Ag3Mg8Al3S14 (P21) by HSEsol → E_f -1.28 eV/atom
PtI2 (I41/a, tetragonal) by r2SCAN+rVV10 → E_f -0.15 eV/atom [measured: PtI2 (phase not stated): formation enthalpy = -17 kJ/mol (298.15 K)]